1. gas-phase reaction In(allyl) → In + allyl: B2GP-PLYP-D3(BJ)//ωB97X-D3(BJ) (remark: not checked against measurements; a structure keeps a stray imaginary mode) dissociation energy at 0 K 1.98 eV